Simulation summary

formula, symmetry, functional, result
monoclinic Sn3GeS6SeTe, Cm, PBEsol, mean separation ⟨d⟩ between tin and its 6 closest neighbors 2.625 Å; mean separation ⟨d⟩ between germanium and its 6 closest neighbors 2.523 Å
triclinic SnGeS2SeTe, P1, r2SCAN+D3(BJ), mean separation ⟨d⟩ between tin and its 6 closest neighbors 2.691 Å
monoclinic SnK2Cs2GeF12, C2, r2SCAN, mean separation ⟨d⟩ between tin and its 6 closest neighbors 1.984 Å; mean separation ⟨d⟩ between germanium and its 6 closest neighbors 1.816 Å
orthorhombic SnIn3Ag2Cu2Ni4, Imm2, r2SCAN, mean separation ⟨d⟩ between tin and its 6 closest neighbors 2.601 Å
HfSnS2SeTe, P1, r2SCAN+D3(BJ), mean separation ⟨d⟩ between tin and its 6 closest neighbors 2.721 Å
monoclinic SnO2 (tin oxide), C2/m, r2SCAN, mean separation ⟨d⟩ between tin and its 6 closest neighbors 2.072 Å
monoclinic Sn2GeSiO8, P2/m, r2SCAN, mean separation ⟨d⟩ between tin and its 6 closest neighbors 2.037 Å
monoclinic SnZn2Mg2SiO8, C2/m, r2SCAN, mean separation ⟨d⟩ between tin and its 6 closest neighbors 2.063 Å; mean separation ⟨d⟩ between silicon and its 6 closest neighbors 1.847 Å
monoclinic PbCd2Sn2Te5 (lead cadmium tin telluride), Cm, r2SCAN, mean separation ⟨d⟩ between tin and its 6 closest neighbors 3.163 Å; mean separation ⟨d⟩ between cadmium and its 6 closest neighbors 3.099 Å
monoclinic Sn3ReSe8 (tin rhenium selenide), Cm, rev-vdW-DF2, mean separation ⟨d⟩ between tin and its 6 closest neighbors 2.887 Å